Computed values

Pd3Au2Sn8 (Cmmm) by r2SCAN → ε′(633 nm) -17, imaginary part of the dielectric constant at a wavelength of 633 nm 15